First-principles data

compound	symmetry	functional	result
monoclinic Ba2 Cu3 F14 Sr1	C2/c, no. 15	DFT-r2SCAN	average Ba Bader charge 1.77 e; average Sr Bader charge 1.73 e; average Cu Bader charge 1.65 e; average F Bader charge -0.73 e
tetragonal Fe2 Mn1 V3	P4/mmm, no. 123	DFT-r2SCAN	average V Bader charge 0.71 e; average Mn Bader charge -0.56 e; average Fe Bader charge -0.79 e
monoclinic HZO (HfZrO4)	P21/c, no. 14	r2SCAN shifted to the HSE06 gap	principal index of refraction at λ = 589 nm with vibration direction 33° from c 2.04; refractive index along the b axis at 589 nm 2.04; index of refraction at 56° to the a-axis for a wavelength of 589 nm 2.16
K3Sr2UO6	C2/m	r2SCAN+U shifted to the HSE06 gap	absorption threshold for vertical transitions at α = 1 μm⁻¹ 4.20 eV; computed absorption onset energy minus bandgap 0.24 eV; absorption threshold for vertical transitions at α = 10 μm⁻¹ 5.80 eV; direct optical absorption coefficient α at λ = 589 nm 0.00 per μm; ideal solar conversion efficiency of a 0.5 micron thick PV cell without phonon-assisted absorption 0.0 %
tetragonal Ba4 Co2 I5 Se4	I4/m, no. 87	r2SCAN+rVV10	VBM offset between the two spin channels 0.18 eV; energy separation between the spin-up and spin-down conduction band minima 0.52 eV
rhombohedral Ca2 Hg1 O6 Os1	R3, no. 146	DFT-r2SCAN	5d-projected electron count per Hg site in the occupied bands 9.8; centre of gravity of the occupied Hg 5d states with respect to the top of the valence band -6.51 eV; 5d-projected electron count per Os site in the occupied bands 5.0; centre of gravity of the occupied Os 5d states with respect to the top of the valence band -5.35 eV; 2p-projected electron count per O site in the occupied bands 5.0; centre of gravity of the occupied O 2p states with respect to the top of the valence band -3.57 eV
6H-perovskite Ba3SmRu2O9	-	DFT-r2SCAN	5p-projected electron count per Ba site in the occupied bands 5.9; centre of gravity of the occupied Ba 5p states with respect to the top of the valence band -12.20 eV; 5d-projected electron count per Sm site in the occupied bands 1.4; centre of gravity of the occupied Sm 5d states with respect to the top of the valence band -3.76 eV; 4d-projected electron count per Ru site in the occupied bands 5.7; centre of gravity of the occupied Ru 4d states with respect to the top of the valence band -4.32 eV
monoclinic Cu2 Ir1	C2/m, no. 12	DFT-r2SCAN	elastic shear modulus 79.7 GPa; Young's modulus 213 GPa; negative ratio of transverse to axial strain 0.33; crystal density 14.1 g/cc; bulk modulus under hydrostatic loading 211 GPa; elastic anisotropy index Aᵁ 2.1
eta-manganese(II) nitride	-	DFT-r2SCAN	g(E_F) 0.28 per eV per atom
tetragonal O7 Pb1 Ta2 Tl2	I4/mmm, no. 139	DFT-r2SCAN	average Tl Bader charge 0.77 e; average Pb Bader charge 1.47 e; average Ta Bader charge 3.01 e; average O Bader charge -1.29 e
tetragonal B2 Mo1 Ti2	P4/mbm, no. 127	DFT-r2SCAN	average Ti Bader charge 1.42 e; average Mo Bader charge -0.22 e; average B Bader charge -1.31 e
triclinic Ba1 F1 S2 Sb1	P-1, no. 2	r2SCAN+rVV10	3p-projected electron count per S site in the occupied bands 4.8; centre of gravity of the occupied S 3p states with respect to the top of the valence band -1.61 eV; 2p-projected electron count per F site in the occupied bands 5.8; centre of gravity of the occupied F 2p states with respect to the top of the valence band -3.52 eV